| Compound | Space group | Case | Theory | Remark | Result |
|---|---|---|---|---|---|
| cleavage of the Si-N bond in Si(NH2)2(OH)-NH2 (Si3N4 cluster model) by aqueous HF in the presence of H3PO4 | - | microsolvated by 3 additional H2O, c(preassociated etchant) = 1 mol/L, associative path | r2SCAN-D4/SMD//B3LYP-D4 | this method missed its lab check; ωB97M-V's Si-N barriers are far below those from measured etch rates | Gibbs energy barrier at 25 °C (largest rise from the reactants or any minimum reached first, even off the path) 41.9 kJ/mol; log10 of the Eyring rate per bond in s⁻¹ (25 °C, 1 mol/L of preassociated etchant) 5.4 |
| anatase TiO2 with 1 Er for Ti and 1 F for O in 16 formula units | - | lowest arrangement found, stress-free, space group Pmm2, the ideal anatase cell's axes a ≤ b | DFT (LDA) | not checked against measurements | lattice constant a 3.747 Å; lattice constant b 3.765 Å; lattice constant c 9.669 Å; volume per formula unit 34.11 Å³ |
| Ta2N | P-31m | vacancy-assisted In migration, Ta-site species + V_Ta pair, chemical-potential range cut off by elemental precipitation or spontaneous vacancies, stability against other compounds not imposed | DFT-r2SCAN | this method missed its lab check; diffusion in real samples may be far faster | activation energy of diffusion with equilibrium vacancies (Ta-rich) 6.08 eV; activation energy of diffusion with equilibrium vacancies (N-rich) 4.54 eV |
| the aqueous cleavage of the In-P bond of In(OH)2(H2O)-PH2 (a cluster model of InP) by acetic acid | - | 3 further explicit waters, etchant at 1 mol/L, a path on which the metal first binds the new group | ωB97M-V/SMD//B3LYP-D4 | this method missed its lab check; the metal has fewer neighbors than in many solids, so may react far more easily than its film; the metal may hold too few waters; ωB97M-V's barriers on metals are below measured ones | gas-phase electronic part of the Gibbs energy barrier at 25 °C 127.4 kJ/mol; continuum solvation part of the Gibbs energy barrier at 25 °C -16.3 kJ/mol; thermal enthalpy part of the Gibbs energy barrier at 25 °C -1.4 kJ/mol |
| otherwise clean germanium (001)-(2×1) surface | - | reaction NH* → N* + H* (decomposition of an adsorbed fragment; the group's H moves to a surface Ge atom that is bonded to its site) bridging neighbouring atoms of two dimers in one row (Ge and Ge), surface supercell of 2.56 nm² | transition-state theory on RPBE//r2SCAN+rVV10 | r2SCAN+rVV10 missed its lab check on barriers; the surface rearranged as it relaxed | log10 of the rate constant of crossing the barrier in s⁻¹ (300 °C) -5.7; log10 of the rate constant of crossing the barrier in s⁻¹ (400 °C) -2.9; log10 of the rate constant of crossing the barrier in s⁻¹ (500 °C) -0.8 |
| amorphous GeS2 | - | reaction Ge-S + NH3 → Ge-NH2 + H-S of one molecule with one Ge-S bond, at one 2.15 Å bond picked for a low transition state, with the attacked Ge bonded to 3 S, and the leaving S to 2 Ge at an angle of 105° to the bond | r2SCAN+rVV10 | barely checked against measurements; a learned potential made the glass; probably about 0.2 eV too low, to judge by coupled cluster on molecules; the highest of 2 saddles | transition-state energy (relative to the free gas and the empty glass) -0.29 eV; activation barrier (from the molecule's lowest state beside the bond) 1.67 eV |
| amorphous indium zinc oxide with an atomic In:Zn ratio of 1:2 | - | In atom (bonded to 5 O at 2.06 to 2.29 Å), melt-quench model no. 4, without defects | HSE06 on r2SCAN geometries | such values missed their lab check, which had only other elements; a learned potential made the glass | quadrupole coupling C_Q of ¹¹⁵In -78 MHz |
| Ge dangling bond backed by two Si and one Ge near the interface of SiO2 on relaxed Si0.25Ge0.75(001) | - | 1.4 Å into the Si0.25Ge0.75 from interface 1, total charge +1, reaction: Ge-H → bare Ge + H in a nearby bond | DFT-HSE06 | one path at one site in one model; this method missed its lab check | energy of the transition state relative to the neutral passivated site alone and a hole at the valence edge of Si0.25Ge0.75 2.25 eV; energy of the final state relative to the neutral passivated site alone and a hole at the valence edge of Si0.25Ge0.75 1.70 eV |
| bcc Mo Σ5 (310)[001] symmetrical tilt grain boundary with Pb impurity | - | solute swapped for a Mo atom 2.1 Å from the plane of the boundary, one per 0.78 nm² of boundary area | DFT-r2SCAN | this method missed its lab check | segregation energy from a substitutional site in bulk Mo (negative if bound) -0.55 eV |
| gaseous pyridine | - | C atom (bonded to H, N and C; one of 2 alike), isolated-molecule calculation | CCSD(T) with a fixed core hole on r2SCAN+rVV10 geometries | - | core-level C 1s binding-energy shift (relative to C bonded to 4 H in gaseous CH4) 0.57 eV |
| V_O near the a-HfO2/a-Al2O3 interface | - | 3.0 Å into a-HfO2 from interface 1, 3 Hf neighbors (EF = E_VBM of a-HfO2, μ set by O2 molecules) | DFT-r2SCAN | one site in one model; not checked against measurements | formation energy (charge +1) 3.25 eV; formation energy (charge 0) 6.39 eV |
| MFM capacitor at V = 0 (film: Pca21 HfO2 (001), both electrodes: VN (111) with N termination) | - | single-domain slab with 8 cation planes, rock-salt-structured VN strained to match it, abrupt contacts, P = 0 for cubic fluorite | r2SCAN+rVV10 | this method missed its lab check; an electrode reconstructed; includes any change in the interface's bonding | change in the electron barrier on polarization switching (pointing away from the electrode minus toward it) -2.05 eV; effective screening length -0.117 Å |
| an extra Mg atom in amorphous W4N | - | relaxed from the largest voids, mean over sites | DFT-r2SCAN | not checked against measurements; a learned potential made the glass; the glass settled further at some sites | solution energy (against bulk Mg) 1.30 eV |
| one Bi adatom at the A step of Ti(0001), the step with a square microfacet | - | - | transition-state theory on PBEsol | the same calculation in r2SCAN+rVV10 missed its lab check on barriers | rate per path of hopping along the step's foot (25 °C) 4.2e+08 s⁻¹; rate per path of hopping along the step's foot (100 °C) 2e+09 s⁻¹; rate per path of hopping along the step's foot (250 °C) 1.2e+10 s⁻¹; rate per path of hopping along the step's foot (400 °C) 3.4e+10 s⁻¹ |
| amorphous In-Ga-Zn-O (In:Ga:Zn = 1:2:1) | - | O atom (bonded to 1 In and 3 Zn; 2.78 Å from the defect) at interstitial H (charge -1; as a hydroxyl; nearest metals Ga at 2.2 Å, Zn at 2.4 Å, Zn at 2.5 Å, Ga at 2.5 Å and Zn at 2.6 Å) | DFT-r2SCAN | not checked against measurements; a learned potential made the glass; metals trap two of the electrons, and in HSE06 such forms are almost never as stable as charge +1; includes a lasting rearrangement of the glass; without the cell's charged background, about 0.2 eV higher per unit of positive charge; with the core hole its sign may differ | initial-state O 1s binding-energy shift (relative to its element's mean in the defect-free film) -0.38 eV; initial-state O 1s binding-energy shift (relative to the same atom without the defect) -0.01 eV |
| HfZrO4 | Pc | Ga on Hf's site next to W on Hf's site, polar orthorhombic phase, Hf and Zr in alternate (001) planes, charge 0, spin 1/2, about C1 symmetry | PBEsol on HSE06 geometries | - | net spin on all the Ga atoms 0.00 electrons; net spin on all the Hf atoms 0.01 electrons; net spin on all the O atoms 0.24 electrons; net spin on all the W atoms 0.68 electrons; net spin on all the Zr atoms 0.06 electrons |